Simulation summary

formula, space group, system, functional, result
La2ScTe2S2, I4/mmm, "(100) facet, 4.8 Å thick", r2SCAN meta-GGA, density of states N(E) averaged over approximately E_F ± 0.2 eV 0.758 states/eV per atom
calcium silver tin silicide (Ca3Ag6SnSi5), Fmm2, -, PET-MAD-S 1.6 (machine-learned potential), enthalpy of formation -0.28 eV per atom